Simulation summary

[rVV10] ordered Sn₀.₂₅Ge₀.₇₅S [Pm, No. 6], at the lattice parameters of SnGe₃Se₄ (remark: without LO-TO splitting): highest-frequency Γ mode without LO–TO splitting = 304 cm^-1
[DFT-PBEsol] yttrium gallium nitride YGaN₂ [R3m, No. 160], at the lattice parameters of ScGaN₂ (remark: without LO-TO splitting): highest-frequency Γ mode without LO–TO splitting = 803 cm^-1
[DFT-PBEsol] rubidium sodium telluride RbNaTe [P4/nmm, No. 129] (remark: doubtful; without LO-TO splitting): highest-frequency Γ mode without LO–TO splitting = 190 cm^-1
[PET-MAD-S 1.6 (machine-learned potential)] V-In compound V₂In [I4/mmm, No. 139] (remark: without LO-TO splitting): highest-frequency Γ mode without LO–TO splitting = 324 cm^-1
[DFT-PBEsol] CdScSe2 [P4/mmm] (remark: without LO-TO splitting): highest-frequency Γ mode without LO–TO splitting = 196 cm^-1
[DFT-HSE06] V2Pd [P4/nmm], at 2 GPa (remark: without LO-TO splitting): highest-frequency Γ mode without LO–TO splitting = 358 cm^-1
[DFT-HSE06] Pd-In compound Pd₃In [Pm3̄m, No. 221], -0.8% [110] uniaxial strain (remark: without LO-TO splitting): highest-frequency Γ mode without LO–TO splitting = 196 cm^-1
[GFN1-xTB (tight binding)] TiPt2Se6 [P-3m1] (remark: doubtful: it relaxed to a cell whose proportions differ from the given one's by over 8%; without LO-TO splitting): highest-frequency Γ mode without LO–TO splitting = 237 cm^-1
[PET-MAD-S 1.6 (machine-learned potential)] As1 Ga1 In2 Sb2 [P4̄m2, No. 115], at 8 gigapascals (remark: without LO-TO splitting): highest-frequency Γ mode without LO–TO splitting = 253 cm^-1
[optB88-vdW] strontium platinum hydride Sr₂PtH₄ [I4/mmm, No. 139], (001) biaxial strain, ε = -1% (remark: without LO-TO splitting): highest-frequency Γ mode without LO–TO splitting = 1978 cm^-1
[DFT-PBEsol] Cl5 Fr2 O1 W1 [I4mm, No. 107] (remark: without LO-TO splitting): highest-frequency Γ mode without LO–TO splitting = 949 cm^-1
[PET-OMat-S (machine-learned potential)] Ta-Ni compound TaNi₂ [Fd3̄m, No. 227] (remark: without LO-TO splitting): highest-frequency Γ mode without LO–TO splitting = 392 cm^-1
[PET-OMAD-S (machine-learned potential)] Al3 N1 Sb2 [I4̄m2, No. 119] (remark: without LO-TO splitting): highest-frequency Γ mode without LO–TO splitting = 405 cm^-1
[MEAM (force field)] Pd-Ni compound Pd₄Ni [I4/mmm, No. 139], -1% [110] uniaxial strain (remark: without LO-TO splitting): highest-frequency Γ mode without LO–TO splitting = 226 cm^-1
[SevenNet-l3i5 (machine-learned potential)] L12 zirconium trialuminide (remark: without LO-TO splitting): highest-frequency Γ mode without LO–TO splitting = 265 cm^-1
[HSE06+D3(BJ)] sudovikovite (platinum(IV) selenide), +0.5% [112̄0] uniaxial strain (remark: doubtful: it relaxed to a cell whose proportions differ from the given one's by over 8%; without LO-TO splitting): highest-frequency Γ mode without LO–TO splitting = 241 cm^-1